vdW-DF2 gives orthorhombic HfNAt (space group Pmmn) a frequency of the lowest Γ-point optical mode (negative values denote imaginary frequencies) of 30.52 cm-1.

DFT (LDA) gives trigonal Cd2SrAs2 (space group P-3m1) a volume per atom of 24.2 Å³ per atom.

LAK gives rhombohedral Co3Ru2Si10 (space group R-3m) a DOS near E_F (about ±0.4 eV) of 0.364 states/eV per atom.

SevenNet-0 (machine-learned potential) predicts that Li2BeSn (space group F-43m) has an E_form of -0.18 eV/atom.

DFT (r2SCAN) predicts that CdFeC2O6 (space group R-3) (no spin) (remark: doubtful: the cells may be in different spin or electronic states, so their differences needn't come from the stated change) has an energy difference E − E(FM start) of 901.7 meV per Fe atom.

WC gives CaSmPd2As2 (space group P-3m1) a net spin moment of 0.85 μB per atom.

DFT (PBEsol) predicts that tetragonal ScBa2O4 (space group I4/mmm) has an E_form of -2.84 eV/atom.

DFT (r2SCAN) gives tetragonal ZnHgMg2S4 (space group I-42m) an electron effective mass m* of 0.22 m0.